Simulation summary

monoclinic CoB<sub>2</sub>O<sub>4</sub> (cobalt metaborate) in C2/c, No. 15, at 600 K by r2SCAN+U => lattice thermal conductivity (k<sub>L</sub>) 7.8 W/(m·K), isotope-pure lattice thermal conductivity (LTC) 7.9 W/(m·K), phonon thermal conductivity for a grain size of 100 nm 6.4 W/(m·K), lattice thermal diffusivity 1.8 mm²/s, C<sub>V</sub> 4.32 MJ/(m³ K), heat-capacity-weighted phonon–phonon linewidth in per cent of frequency 2.2
rhombohedral CaTi<sub>4</sub>(AsO<sub>4</sub>)<sub>6</sub> in R-3, No. 148 by r²SCAN => rms vibrational amplitude of calcium along a single axis at T = 0 K 0.059 Å, rms vibrational amplitude of titanium along a single axis at T = 0 K 0.040 Å, rms vibrational amplitude of arsenic along a single axis at T = 0 K 0.036 Å, rms vibrational amplitude of oxygen along a single axis at T = 0 K 0.062 Å
LiCl in P63mc by r²SCAN => rms vibrational amplitude of lithium along a single axis at T = 0 K 0.097 Å, rms vibrational amplitude of chlorine along a single axis at T = 0 K 0.066 Å
cubic ordered Mg<sub>0.75</sub>Zn<sub>0.25</sub>Se in P-43m, No. 215, at 300 K by r2SCAN+rVV10 => lattice thermal conductivity (k<sub>L</sub>) 16 W/(m·K), isotope-pure lattice thermal conductivity (LTC) 17 W/(m·K), phonon thermal conductivity for a grain size of 100 nm 7.4 W/(m·K), lattice thermal diffusivity 10 mm²/s, C<sub>V</sub> 1.52 MJ/(m³ K), heat-capacity-weighted phonon–phonon linewidth in per cent of frequency 0.71
SrSiO3 in P212121 by r²SCAN (remark: signs depend on the cell's orientation) => piezo constant e14 -0.09 C/m², piezo constant e25 -0.04 C/m², piezo constant e36 -0.18 C/m²
Ag3NbSe2S2 in Cmm2 by r2SCAN+rVV10 and r2SCAN => max. thickness-shear k² 0.9 %, max. e31,f (clamped film) 0.09 C/m², energy harvesting figure of merit in the optimum orientation 0.14 GPa
perovskite barium zirconium trisulfide in Pnma, No. 62, at 300 K by r2SCAN+rVV10 => median mean free path of heat-carrying phonons 6.7 nm, median v<sub>g</sub> of heat-carrying phonons 2.8 km/s, median lifetime of heat-carrying phonons 1.9 ps
Cd3Te2S in P3m1 by r2SCAN+rVV10 and r2SCAN => maximum e<sub>33</sub> over all directions 0.24 C/m², maximum longitudinal piezoelectric coefficient d<sub>33</sub>* 4.6 pC/N, highest shear-mode piezoelectric charge coefficient 6.7 pC/N, magnitude of the hydrostatic piezoelectric strain constant 1.3 pC/N, maximum longitudinal piezoelectric voltage coefficient 49.5 mV m/N, maximum thickness-mode electromechanical coupling coefficient k_t² 0.8 %
ZnMn2SnO6 in R3, at 300 K by r2SCAN+U => lattice thermal conductivity κ<sub>L</sub> in the a direction 6.4 W/(m·K), κ<sub>lat</sub> (b axis) 6.4 W/(m·K), phonon thermal conductivity parallel to c 4.7 W/(m·K)
SrCuSbOSe2 in P21/m by r²SCAN => highest polar longitudinal optical phonon frequency 639 cm^-1
thenardite-type disilver sulfate by r²SCAN => mean Ag on-site force constant 55 N/m, mean S on-site force constant 1114 N/m, mean O on-site force constant 324 N/m
monoclinic SrN (strontium mononitride) in C2/m, No. 12 by r²SCAN => ⟨ω<sub>ph</sub>⟩ 258 cm^-1, Θ<sub>D</sub> from the first moment of the phonon DOS 496 K, largest gap in the phonon spectrum 992 cm^-1, energy of zero-point lattice vibrations 48.1 meV per atom, c<sub>V</sub>(298 K) 0.428 J/g·K